NaMgBi (F-43m) | AM05 (remark: without LO-TO splitting) | top zone-centre optical mode: 188 cm⁻¹
TaAlCo4 intermetallic (F-43m, No. 216) | r2SCAN (remark: without LO-TO splitting) | top zone-centre optical mode: 407 cm⁻¹
K2SeCl4 (I4/mmm, No. 139) | SevenNet-l3i5 (machine-learned potential) (remark: without LO-TO splitting) | top zone-centre optical mode: 251 cm⁻¹
CuHg2AlS4 (copper mercury aluminum sulfide) (I-4, No. 82) | r2SCAN (remark: without LO-TO splitting) | top zone-centre optical mode: 431 cm⁻¹